{"formula": "TaMoZn4", "sg": "F-43m", "xc": "revTPSS", "E_f [eV atom⁻¹]": -0.1}
{"formula": "BaI₆K₂Sn", "sg": "R3, rhombohedral", "case": "-0.8% uniaxial strain along [11-20]", "xc": "r2SCAN", "remark": "without LO-TO splitting", "maximum zone-center phonon frequency (no LO-TO splitting) [1/cm]": 108}
{"formula": "ZrNi2Si2", "sg": "I4/mmm", "xc": "SevenNet-l3i5 (machine-learned potential)", "remark": "without LO-TO splitting", "maximum zone-center phonon frequency (no LO-TO splitting) [1/cm]": 484}
{"formula": "Cu₂HgSe₂SnTe₂", "sg": "Fmm2, orthorhombic", "xc": "HSE06", "atomic volume [Å³ per atom]": 28}
{"formula": "ScTe₂Tl", "sg": "R-3m, rhombohedral", "xc": "PET-OMat-S (machine-learned potential)", "max. Γ phonon freq. (computed cell) [1/cm]": 228.6}
{"formula": "GeSiS4", "sg": "I-4", "xc": "PBEsol", "GH [GPa]": 16.44, "Hill-averaged Young's modulus [GPa]": 40.09, "second-order elastic constant C11 [GPa]": 47.00, "second-order elastic constant C12 [GPa]": -2.35, "second-order elastic constant C13 [GPa]": 24.15}
{"formula": "As₂Cu₃K₃", "sg": "R-3m, rhombohedral", "xc": "PET-OMAD-S (machine-learned potential)", "atomic volume [Å³ per atom]": 24}
{"formula": "LaPdSb", "sg": "F-43m, cubic", "xc": "PBEsol", "atomic volume [Å³ per atom]": 26}